Computed values

Crystal; Symmetry; System; Functional; Local magnetic moment on Sb in the most stable configuration [μB]; Relaxation volume in the lowest-energy state [Å³]; Closest Sb-Ni contact in the lowest-energy structure [Å]; Closest Sb-Al contact in the lowest-energy structure [Å]
Ni2Al3 intermetallic; P-3m1; vacancy-mediated migration of Sb, starting from Sb on Ni's site and a vacancy of Ni, whose lowest pair has Sb moved to Al's site; r²SCAN; 0; 11.6; 2.65; 2.75